## ZrTi2Sn2S10 (space group C2/m)
HSE06+D3(BJ) results
theoretical Eg: 1.13 eV

## WMo2SnS8 (space group Pm), sheet, 1 layer
PBEsol+DMFT results
theoretical Eg: 0.00 eV